Computed values

| crystal | space group | method | lowest optical phonon at the zone centre (negative if imaginary) [cm⁻¹] | mean electronic relative permittivity | long-wavelength refractive index (mean over directions) |
|---|---|---|---|---|---|
| LiBi4Ta3O14 | C2/c | r2SCAN+D3(BJ) | 47.18 | 5.516 | 2.349 |